[vdW-DF3-opt2] Pb2O3 [P21/c]: ΔEf = -1.10 eV/atom; vs observed: formation enthalpy = -491.7 kJ/mol, or -1.019 eV/atom (298 K)
[PET-OMat (a learned potential that was trained on PBE), at its own relaxed structure and not DFT's] alpha-BeH2: ΔEf = -0.06 eV/atom; vs observed: BeH2 (phase not stated): formation enthalpy = -4.6 kcal/mol (298.15 K)